Computed values

[r²SCAN] tetragonal AgF3OTe [P42/n, #86]: elastic constant C16 = -2.3 GPa
[r²SCAN+rVV10] NaTl2AsI6 [R3]: n(Tl 6s) per atom summed over filled states = 2.0, thallium 6s band centre (filled states only, valence band top at zero) = -4.06 eV, n(Tl 6p) per atom summed over filled states = 0.9, n(As 4s) per atom summed over filled states = 2.0, arsenic 4s band centre (filled states only, valence band top at zero) = -10.16 eV, n(As 4p) per atom summed over filled states = 2.7
[r²SCAN] hexagonal FeTi6Zn2 [P-62m, #189]: calculated density = 5.52 g/cm³
[r²SCAN] monoclinic ordered CsBa0.5Sr0.5F3 [P21/c, #14]: n(Cs 5p) per atom summed over filled states = 5.9, cesium 5p band centre (filled states only, valence band top at zero) = -4.83 eV, n(Ba 5p) per atom summed over filled states = 5.9, barium 5p band centre (filled states only, valence band top at zero) = -8.30 eV, n(F 2p) per atom summed over filled states = 5.8, fluorine 2p band centre (filled states only, valence band top at zero) = -0.53 eV